According to MACE-MPA-0 (machine-learned potential), Zr3Pd2Zn (P4mm) has an energy of formation of -0.50 eV/atom.
According to DFT-PBEsol, ZrNiAgAl (P$\bar{6}$m2, No. 187) has an energy of formation of -0.37 eV/atom.
At the DFT (r2SCAN) level, GeSn$_2$Se$_2$Te (P3m1, No. 156) shows an energy of formation of -0.28 eV/atom.
At the DFT (r2SCAN) level, SrZnB$_2$O$_5$ (C2, No. 5) shows an energy of formation of -2.61 eV/atom.
According to DFT (r2SCAN), K$_4$Na$_3$LiS$_2$Se$_2$ (Fmm2, No. 42) has an energy of formation of -1.32 eV/atom.
At the hybrid DFT (HSE06) level, Ta$_2$CoRu$_5$ (I4/mmm, No. 139) shows an energy of formation of -0.14 eV/atom.
At the AM05 level, InAl3As2Sb2 (R3m) shows an energy of formation of -0.18 eV/atom.
At the hybrid DFT (HSE06) level, ScAgAlSn (Pmmm) shows an energy of formation of -0.38 eV/atom.
At the DFT (r2SCAN) level, Na$_3$Sr$_3$P$_2$Sb (P$\bar{6}$2m, No. 189) shows an energy of formation of -0.98 eV/atom.
At the DFT (LDA) level, ScPt$_5$S (P4/mmm, No. 123) shows an energy of formation of -0.64 eV/atom.
At the DFT-PBEsol level, Ga$_2$AsSb (R$\bar{3}$m, No. 166) shows an energy of formation of -0.02 eV/atom.
At the BEEF-vdW level, Ca3AgSn2 (P4/mmm) shows an energy of formation of -0.51 eV/atom.
At the hybrid DFT (HSE06) level, MgGa$_2$Se$_4$ (Fd$\bar{3}$m, No. 227) shows an energy of formation of -0.76 eV/atom.
According to LAK, TaGe$_2$ (Fddd, No. 70) (remark: doubtful: it includes the strain energy of another functional's geometry) has an energy of formation of -0.04 eV/atom.
According to DFT-PBEsol, Cd2Mg2SSe3 (Amm2) has an energy of formation of -0.92 eV/atom.
At the DFT (LDA) level, Pb$_4$Sn$_2$SeTe$_5$ (P3m1, No. 156) (remark: doubtful: it includes the strain energy of another functional's geometry) shows an energy of formation of -0.34 eV/atom.
According to LAK, Tl2ZnF4 (I4/mmm) (remark: doubtful: it includes the strain energy of another functional's geometry) has an energy of formation of -2.42 eV/atom.
According to DFT (r2SCAN), Fr$_2$NaGaClF$_5$ (I4mm, No. 107) has an energy of formation of -2.78 eV/atom.
At the DFT (r2SCAN) level, Cd$_5$HgSe$_6$ (P3m1, No. 156) shows an energy of formation of -0.68 eV/atom.
According to DFT (r2SCAN), HfSTe (C2/m, No. 12) (remark: doubtful: it includes the strain energy of another functional's geometry) has an energy of formation of -1.38 eV/atom.
At the r2SCAN+rVV10 level, Zr$_4$S$_5$Se$_3$ (Pm, No. 6) shows an energy of formation of -1.76 eV/atom.
At the rSCAN level, BeZnSn$_2$As$_4$ (I$\bar{4}$, No. 82) (remark: doubtful: it includes the strain energy of another functional's geometry) shows an energy of formation of -0.26 eV/atom.
According to DFT (LDA), PbCd$_2$S$_2$Se (Cmc2$_1$, No. 36) (remark: doubtful: it includes the strain energy of another functional's geometry) has an energy of formation of -0.51 eV/atom.
According to rMS-RPBEl, HfIn$_6$ (Fm$\bar{3}$m, No. 225) has an energy of formation of -0.06 eV/atom.